formula  case  method  remark  result
wurtzite Al$_{0.75}$Sc$_{0.25}$N co-doped with Zn (4.17% of cation sites) and Zr (4.17% of cation sites)  zero stress, one Al$_{32}$Sc$_{12}$Zr$_2$Zn$_2$N$_{48}$ special quasirandom structure (SQS), single-domain  r2SCAN+rVV10  this method missed its lab check  piezoelectric charge constant d33 17.9 pm/V; piezoelectric charge constant d31 -6.6 pm/V; piezoelectric charge constant d15 -3.0 pm/V; clamped-film piezoelectric coefficient d33,f along c 10.29 pm/V
the gas-phase dissociation C4F10⁻ (much stretched) → n-C3F7 + CF3⁻  parent molecule: decafluorobutane  ωB97M-V//ωB97X-D3(BJ)  not checked against measurements  fragmentation energy at 0 K 2.12 eV
gaseous Si(O)Me2  name: dimethyloxosilicon  ωB97M-V without VV10//ωB97X-D3(BJ)  not checked against measurements  mean static electronic polarizability volume α′ 7.95 Å3
low-density non-crystalline InGaZnO$_4$ (mass density 4.75 g/cm³)  O atom (neighbours Ga at 1.81 Å (which has 3 O), Zn at 1.91 Å (4 O), In at 2.08 Å (5 O); 3.01 Å from the defect) at an O vacancy (charge +1; the missing O was bonded to 1 In and 2 Ga; nearest metals In at 1.8 Å, Ga at 1.8 Å, Ga at 2.8 Å, Ga at 3.2 Å and Zn at 3.6 Å)  HSE06 on r2SCAN geometries  a learned potential made the glass; this form is never the stable one in HSE06  l = 0 component of the spin population in the atom's PAW augmentation sphere 0.005 electrons; on-site p spin magnetisation within the PAW radius 0.047 electrons